{"compound": "IrAu8", "space_group": "I4/mmm", "system": "(110) surface, 12.2 Å film", "method": "r2SCAN meta-GGA", "surface energy γ [J/m²]": 1.08}
{"compound": "Cs2PbCl2At2", "space_group": "I4/mmm, #139", "system": "V_{Cs}^0 center, 35-site supercell, all Δμ = 0 relative to the elemental phases", "method": "r²SCAN+rVV10", "remark": "doubtful: it includes the strain energy of another functional's geometry", "energy of formation [eV]": 4.60}